Computed values

## tetragonal Rh-Tl-Al compound Rh$_5$TlAl$_4$ in #123
HSE06 results
computed VBM–CBM gap: 0.0 eV

## rhombohedral lanthanum aluminum gallium oxide La$_2$AlGaO$_6$ in #148
r2SCAN results
computed VBM–CBM gap: 4.8 eV

## HgCd3S3Te in P3m1
ωB97X results
computed VBM–CBM gap: 4.3 eV

## Se2Te in C2
GLLB-SC results
computed VBM–CBM gap: 1.1 eV